First-principles data

| formula | symmetry | method | remark | result |
|---|---|---|---|---|
| Ti6Ga2As | P-62m | MACE-MPA-0 (machine-learned potential) | - | G$_{VRH}$ 56.54 GPa; E$_{Hill}$ 147.9 GPa; C$_{11}$ 197.8 GPa; C$_{12}$ 85.39 GPa; C$_{13}$ 105.0 GPa; C$_{33}$ 167.5 GPa |
| LaYO$_{3}$ | P-6m2 | MACE-MPA-0 (machine-learned potential) | - | G$_{VRH}$ 31.77 GPa; E$_{Hill}$ 86.07 GPa; C$_{11}$ 136.5 GPa; C$_{12}$ 91.99 GPa; C$_{13}$ 43.20 GPa; C$_{33}$ 269.2 GPa |
| Mg4In4Ga | Cm | MACE-MPA-0 (machine-learned potential) | - | G$_{VRH}$ 8.71 GPa; E$_{Hill}$ 24.33 GPa; maximum zone-centre vibrational frequency of the computational cell 189.4 cm-1; Poisson's ratio from the Hill-averaged bulk and shear moduli 0.397; longitudinal wave speed c$_{L}$ in a polycrystal 3.209 km/s; S-wave velocity of the polycrystalline material 1.328 km/s |
| Mg$_{2}$VI$_{6}$ | P-31m | PET-OMat-S+D3(BJ) (machine-learned potential) | - | G$_{VRH}$ 10.21 GPa; E$_{Hill}$ 25.67 GPa; C$_{11}$ 50.29 GPa; C$_{12}$ 12.08 GPa; C$_{13}$ 6.58 GPa; C$_{33}$ 21.94 GPa |
| ordered InTe$_{0.25}$S$_{0.75}$ | Pm | GGA-PBEsol | - | G$_{VRH}$ 19.43 GPa; E$_{Hill}$ 48.43 GPa; Poisson's ratio from the Hill-averaged bulk and shear moduli 0.246 |
| Cs$_{2}$SnF$_{6}$ | Fm-3m | GGA-PBEsol | - | G$_{VRH}$ 5.61 GPa; E$_{Hill}$ 14.86 GPa; C$_{11}$ 21.74 GPa; C$_{12}$ 10.20 GPa |
| Zr$_{3}$Pd$_{2}$Al | P4/mmm | PET-MAD-S 1.6 (machine-learned potential) | doubtful: it relaxed to a cell whose proportions differ from the given one's by over 8% | G$_{VRH}$ 27.91 GPa; E$_{Hill}$ 77.47 GPa; C$_{11}$ 122.2 GPa; C$_{12}$ 101.4 GPa; C$_{13}$ 114.9 GPa; C$_{33}$ 156.8 GPa |
| ordered CdAs$_{1.75}$P$_{0.25}$ | P1 | SevenNet-l3i5 (machine-learned potential) | - | G$_{VRH}$ 12.24 GPa; E$_{Hill}$ 33.68 GPa; maximum zone-centre vibrational frequency of the computational cell 310.0 cm-1; enthalpy of mixing ΔH$_{mix}$ from the Pna21 end members CdP$_{2}$ and CdAs$_{2}$ 8.725 meV atom⁻¹; Poisson's ratio from the Hill-averaged bulk and shear moduli 0.376; longitudinal wave speed c$_{L}$ in a polycrystal 3.535 km/s |
| SrMg$_{2}$O$_{3}$ | Immm | rigid-ion Morse (force field) | - | G$_{VRH}$ 54.15 GPa; E$_{Hill}$ 139.7 GPa; Poisson's ratio from the Hill-averaged bulk and shear moduli 0.290; longitudinal wave speed c$_{L}$ in a polycrystal 6.689 km/s; S-wave velocity of the polycrystalline material 3.636 km/s; Θ$_{D}$ (elastic) 521.1 K |
| Be2Si2AsP3 | C2 | HSE | - | G$_{VRH}$ 73.64 GPa; E$_{Hill}$ 176.4 GPa; enthalpy of mixing ΔH$_{mix}$ from the I-42d end members BeSiP$_{2}$ and BeSiAs$_{2}$ 4.636 meV atom⁻¹; Poisson's ratio from the Hill-averaged bulk and shear moduli 0.198; longitudinal wave speed c$_{L}$ in a polycrystal 8.158 km/s; S-wave velocity of the polycrystalline material 5.008 km/s |
| YZn2Ga2 | I4/mmm | HSEsol | - | G$_{VRH}$ 47.61 GPa; E$_{Hill}$ 121.0 GPa; C$_{11}$ 136.6 GPa; C$_{12}$ 54.03 GPa; C$_{13}$ 66.53 GPa; C$_{33}$ 146.1 GPa |
| PdCu$_{4}$Zn$_{5}$ | P4/mmm | MACE-MPA-0 (machine-learned potential) | - | G$_{VRH}$ 34.16 GPa; E$_{Hill}$ 93.21 GPa; C$_{11}$ 124.3 GPa; C$_{12}$ 110.9 GPa; C$_{13}$ 107.8 GPa; C$_{33}$ 128.6 GPa |
| La4Ni5PtMn2Si8 | I-42m | SevenNet-l3i5 (machine-learned potential) | - | G$_{VRH}$ 41.97 GPa; E$_{Hill}$ 111.0 GPa; maximum zone-centre vibrational frequency of the computational cell 315.1 cm-1; enthalpy of mixing ΔH$_{mix}$ from the P-4m2 end members La$_{2}$Ni$_{3}$MnSi$_{4}$ and La$_{2}$Pt$_{3}$MnSi$_{4}$ -1.338 meV atom⁻¹; Poisson's ratio from the Hill-averaged bulk and shear moduli 0.323; longitudinal wave speed c$_{L}$ in a polycrystal 4.811 km/s |
| Ga$_{3}$Al$_{4}$N$_{3}$As$_{4}$ | Imm2 | PET-MAD-S 1.6 (machine-learned potential) | - | G$_{VRH}$ 57.23 GPa; E$_{Hill}$ 144.7 GPa; Poisson's ratio from the Hill-averaged bulk and shear moduli 0.264; estimated Vickers hardness (empirical correlation) 8.642 GPa |
| Zr$_{4}$Co | Ibam | EAM (force field) | - | G$_{VRH}$ 28.19 GPa; E$_{Hill}$ 77.95 GPa; Poisson's ratio from the Hill-averaged bulk and shear moduli 0.383; longitudinal wave speed c$_{L}$ in a polycrystal 4.632 km/s; S-wave velocity of the polycrystalline material 2.018 km/s; Θ$_{D}$ (elastic) 248.6 K |
| Zn4Sn3GeN8 | P1 | PET-OMat-S+D3(BJ) (machine-learned potential) | - | G$_{VRH}$ 71.34 GPa; E$_{Hill}$ 183.9 GPa; maximum zone-centre vibrational frequency of the computational cell 679.0 cm-1; enthalpy of mixing ΔH$_{mix}$ from the Pna21 end members ZnGeN$_{2}$ and ZnSnN$_{2}$ 8.512 meV atom⁻¹; Poisson's ratio from the Hill-averaged bulk and shear moduli 0.289; longitudinal wave speed c$_{L}$ in a polycrystal 6.135 km/s |